AuScSr2O6 [Fm-3m] was studied in DFT-LDA (remark: doubtful), where its average electron effective mass equals 0.52 m_e.